Simulation summary

* otherwise bare Ge(001)-(2×1), reaction Ga(C2H5)2* → GaC2H5* + H* + C2H4(g) (β-hydride elimination; the group's β H atom goes to a surface Ge atom that is three or more bonds from its site) at the two atoms of one dimer (Ge-Ga(C2H5)2 and Ge-H), in-plane supercell area 2.56 nm²: transition-state theory on HSE06-D3(BJ)//r2SCAN+rVV10 (remark: not checked against measurements; the surface rearranged as it relaxed) log10 k (k in s⁻¹) at 300 °C 4.1, log10 k (k in s⁻¹) at 400 °C 5.3, log10 k (k in s⁻¹) at 500 °C 6.3
* α-cristobalite SiO2(101) surface with 4.9 single silanols/nm², etch step (*O)2GeF2 + HF(g) + H2O(g) → (*O)GeF3 + *OH + H2O(g) (HF breaking the Ge-O back bond, with H2O as the proton's relay; once the site has reacted with 1 HF; Ge in place of the reacting Si atom), A_cell = 1.63 nm²: transition-state theory on HSE06-D3(BJ)//r2SCAN+rVV10 with a ωB97M-V cluster correction (remark: r2SCAN+rVV10 missed its lab check on barriers; the products lie above the transition state; the saddle may be that of another motion) log₁₀[k(25 °C)/s⁻¹] for reaction from the adsorbed complex -2.7, log₁₀[k(250 °C)/s⁻¹] for reaction from the adsorbed complex 4.0, log₁₀[k(600 °C)/s⁻¹] for reaction from the adsorbed complex 7.6
* β-Si3N4(0001) with NH2 at 6.0 × 10¹⁴ cm⁻² and NH at 6.0 × 10¹⁴ cm⁻², reaction N-Zr(NH2)2(NMe2)* + NH3 → N-Zr(NH2)3* + HNMe2 (co-reactant's ligand exchange; following N-H* + Zr(NMe2)4 → N-Zr(NMe2)3* + HNMe2 and then N-Zr(NMe2)3* + NH3 → N-Zr(NH2)(NMe2)2* + HNMe2 and then N-Zr(NH2)(NMe2)2* + NH3 → N-Zr(NH2)2(NMe2)* + HNMe2; the grafted Zr is bonded to one N, one NH and one NH2 of the surface), A_cell = 1.50 nm²: transition-state theory on HSE06-D3(BJ)//r2SCAN+rVV10 (remark: r2SCAN+rVV10 missed its lab check on barriers; the products lie above the transition state) log10(k_f/s⁻¹) at 300 °C starting from the adsorbed pre-reaction complex 5.3, log10(k_f/s⁻¹) at 400 °C starting from the adsorbed pre-reaction complex 6.4